DFT results

With vdW-DF3-opt2, we obtain for Al1 C1 Y1 (111) (space group Cmcm) a surface energy σ of 1.1 J/m².

With r2SCAN, we obtain for MgCu3 (space group P63/mmc) a G of 44 GPa and an E-modulus of 116 GPa.

With PBEsol, we obtain for C3 N4 Zr8 (space group C2/m) a ρ of 6.99 g/cc, a signed distance to the hull of all other phases (positive above) of 23 meV per atom and a DOS at the Fermi level of 0.18 per eV per atom.

Calculations on Mo1 O5 Y2 (space group Pnma) with r2SCAN yield a ΔHf of -3.2 eV/atom.